With DFT-LDA, we obtain for a (111) slab of Fe (Fm-3m) (film 5.9 angstroms in thickness) a density of electronic states g(E) within roughly 0.2 eV on either side of the Fermi level of 1.785 states/eV per atom.